| Crystal | Symmetry | Theory | Remark | E_mix (ref. ScZrNi2 and ScHfNi2, both P4/mmm) [meV/atom] |
|---|---|---|---|---|
| intermetallic Sc3Hf2ZrNi6 | #12 | LDA | doubtful: it includes the strain energy of another functional's geometry | -0.311 |